Calculated properties

With PBEsol, we obtain for orthorhombic Ag1 Bi1 F2 S1 in No. 63 a calculated electronic band gap of 2.15 eV.

Calculations on monoclinic O3 Se3 Sn4 Te2 in No. 6 with rev-vdW-DF2 yield an E_f of -0.62 eV per atom.

With r²SCAN, we obtain for a (100)-oriented film of Ni2 Sb1 Zr2 (about 10 Å thick (on the ordered crystal's own axes)) a WF of 3.53 eV.

With HSE06, we obtain for the (001) surface of V5Ru2 in C2/m (13.1 Å film) a density of states N(E) averaged over approximately EF ± 0.2 eV of 0.539 states/eV per atom.

With r2SCAN+rVV10, we obtain for an arsenic substitutional on phosphorus in a sheet of Al1 Na1 P2 Se6 (12.5% As) a calculated widest band gap in the vicinity of the Fermi level of 2.441 eV and a calculated HOMO-LUMO energy gap ΔEHL of 2.441 eV.

Calculations on a neutral Mg-on-Fe antisite in Mg2Fe3P in R-3m (24-atom cell) with PBEsol (remark: not the ground state) yield a density of states N(E) averaged over approximately EF ± 0.4 eV of 0.733 states/eV per atom, a spin polarization ratio near the Fermi energy of -29.39 %, a net spin magnetic moment per cell of 15.98 Bohr magnetons and a maximum atom-resolved spin moment of 1.681 Bohr magnetons.

Calculations on tetragonal Co2 Pt1(0 0 1) in No. 141 (11.0 Å film) with N12 (remark: doubtful) yield a spin polarization ratio near the Fermi energy of -67.80 %.

Calculations on trigonal Hf3 S5 Te1 in No. 157 with HSE12 yield a calculated min. direct gap of 2.256 eV and a reciprocal of the direction-averaged inverse hole effective mass of 0.384 m_0.

With MACE-MPA-0 (machine-learned potential), we obtain for a phosphorus substitutional on selenium (site 3 of 4) in trigonal Mo1 S2 Se4 Te2 W3 in No. 156 (1 in 12) (remark: doubtful: it includes the strain energy of another functional's geometry) a substitution energy E_sub of 1.10 eV.

With LDA, we obtain for the (100) surface of Ti2IrSi2 in P4/mbm (6.1 Å film) (remark: doubtful: it includes the strain energy of another functional's geometry) a γ_surf of 2.58 J/m^2.

With r2SCAN+SOC, we obtain for a gallium substitutional on boron (site 4 of 4) in orthorhombic B4 Nb3 Ti1 in No. 25 (1 in 16) a density of states N(E) averaged over approximately EF ± 0.4 eV of 0.287 states/eV per atom.

Calculations on Fe substituting for Pt (next to 3 Ca, 3 In, 1 La and 4 Pt) in CaLaPt4In2 in P-6m2 (1 in 16) with MACE-MPA-0 (machine-learned potential) yield a substitution energy E_sub of 1.81 eV.

Calculations on monoclinic ordered SnTe0.125S0.875 in No. 8 with r2SCAN+rVV10 yield an average bond length from S to its 3 closest atoms of 2.646 Å and an average bond length from Te to its 3 closest atoms of 2.918 Å.

Calculations on a neutral gallium self-interstitial in triclinic Ga2 La1 Sr1 in No. 2 (32-atom cell, from the pure elements) with r²SCAN yield an E_form of 0.37 eV.

With PBEsol+DMFT, we obtain for tetragonal Br1 Co2 Na5 S4 in No. 107 a largest paramagnetic-state d-shell local moment at long times of 2.754 Bohr magnetons and a maximum equal-time d-shell moment of 2.804 Bohr magnetons.

Calculations on monoclinic Cd1 Se2 Te3 Zn4 in No. 8 with r²SCAN yield a lattice parameter along the a axis of 7.365 Å, a unit-cell parameter b of 4.253 Å and a c-axis length of 17.66 Å.